| Crystal | Space group | System | Theory | Enthalpy relative to the P-3m1 phase [meV atom⁻¹] |
|---|---|---|---|---|
| fluorite-type CoSi2 | Fm-3m | at 4 GPa | SevenNet-l3i5 (machine-learned potential) | -300.8 |